Simulation summary

## CH3CH(CH3)NH adsorbed on Ni/Si-terminated NiSi(010) (axes b < a < c)
rev-vdW-DF2 results
Bader charge on the adsorbate (net): -0.75 e
work function change upon adsorption at one adsorbate per 1.16 nm²: -0.79 eV
highest harmonic vibrational frequency of the adsorbate: 3218 cm^-1

## CH₃CHI* on PhEt-covered Mo(110) (1.7 PhEt nm⁻²), 1.75 nm² cell, PhEt: ethylbenzene
rev-vdW-DF2 results
remark: an adsorbed state may be short-lived; the search may have missed a lower arrangement of the layer
Bader charge on the adsorbate (net): -0.47 e
work function change upon adsorption, ΔΦ: 0.18 eV
highest harmonic vibrational frequency of the adsorbate: 2970 cm^-1

## Ru(dmbd)(CO)3 adsorbed on Ru(10-15) precovered with 5.9 NH per nm², 1.69 nm² cell, dmbd: 2,3-dimethylbutadiene
rev-vdW-DF2 results
remark: the layer rearranges into a higher form than its reference, and a lower one may exist; an adsorbed state may be short-lived; the search may have missed a lower arrangement of the layer
Bader charge on the adsorbate (net): -1.11 e
work function change upon adsorption, ΔΦ: 0.21 eV
highest harmonic vibrational frequency of the adsorbate: 3057 cm^-1

## HfCp(NMe2)3 adsorbed on Si(100)-(2×1), with one NH2 and one H on each dimer, and every NH2 on the same side of the row, coverage 0.85 per nm², intact
r2SCAN+rVV10 results
Bader charge on the adsorbate (net, positive for electron loss): 0.01 e
vacuum level shift ΔE_vac due to adsorption: -0.40 eV

## I(ads) on Rh(111) with an existing CH₂CHCH₂ coverage of 3.0 nm⁻², simulation cell of 1.01 nm² in the surface plane
rev-vdW-DF2 results
Bader charge on the adsorbate (net): -0.12 e
work function change upon adsorption, ΔΦ: 0.05 eV
highest harmonic vibrational frequency of the adsorbate: 116 cm^-1

## SiH₃SiHSiH₃ adsorbed on Si-terminated IrSi(011) (b < a < c) precovered with 7.6 Si nm⁻², simulation cell of 1.57 nm² in the surface plane
rev-vdW-DF2 results
Bader charge on the adsorbate (net): 0.08 e
work function change upon adsorption, ΔΦ: -0.10 eV
highest harmonic vibrational frequency of the adsorbate: 2152 cm^-1

## AlH(Me-amd) adsorbed on Al/Cu-terminated θ-CuAl2(101), Me-amd: N,N'-dimethylacetamidinate
rev-vdW-DF2 results
Bader charge on the adsorbate (net): 0.38 e
work function change upon adsorption at one adsorbate per 1.41 nm²: -0.95 eV
highest harmonic vibrational frequency of the adsorbate: 3049 cm^-1

## atomic N adsorbed on bare tetragonal W2N(001), of the β-Mo2N type, coverage 0.68 per nm²
r2SCAN+rVV10 results
remark: the surface is metastable, as it has a lower form
Bader charge on the adsorbate (net, positive for electron loss): -1.31 e
adsorption-induced work function change: 0.06 eV
absolute net spin population of the adsorbate from Hirshfeld analysis: 0.00 μ_B

## cyclo[CCCCHCH] adsorbed on Si/Ti-terminated Ti5Si3(0001)
rev-vdW-DF2 results
remark: the program warned about an electronic state
Bader charge on the adsorbate (net): -2.38 e
work function change upon adsorption at one adsorbate per 1.44 nm²: -0.15 eV
highest harmonic vibrational frequency of the adsorbate: 3121 cm^-1

## Ni(dmap)2 adsorbed on Al/Ni-terminated NiAl(110) precovered with 11.0 H per nm², 1.64 nm² cell, dmap: 1-dimethylamino-2-propoxide
rev-vdW-DF2 results
Bader charge on the adsorbate (net): -0.75 e
work function change upon adsorption, ΔΦ: -1.48 eV
highest harmonic vibrational frequency of the adsorbate: 3081 cm^-1

## SiH3N(CH3)2 adsorbed on Si-terminated tetragonal MoSi2(112) precovered with 2.4 (CH3)3CN per nm², 1.65 nm² cell
rev-vdW-DF2 results
Bader charge on the adsorbate (net): 0.00 e
work function change upon adsorption, ΔΦ: 0.08 eV
highest harmonic vibrational frequency of the adsorbate: 3010 cm^-1

## surface-bound SiF on (210)-oriented HfSi (silicon termination, axial lengths b < c < a)
rev-vdW-DF2 results
remark: some starts fell apart, so it may be short-lived
Bader charge on the adsorbate (net): -0.52 e
work function change upon adsorption at one adsorbate per 1.07 nm²: 0.22 eV
highest harmonic vibrational frequency of the adsorbate: 442 cm^-1